Q: What does r2SCAN+rVV10 give for fluorinated m-HfO2 (001) surface, bridging F density 7.6 nm⁻², following replacement of 0.9 O nm⁻² at 2 F per O (simulation cell with a 1.05 nm² cross-section parallel to the surface) (remark: a rebuilt layer, which a real surface needn't reach; from a provisional projection; the starting surface has a lower form)?
A: The mean F-Hf ICOHP (added F bonded to 1 Hf) is -7.26 eV and the mean F-Hf bond order ICOBI (added F bonded to 1 Hf) is 0.86.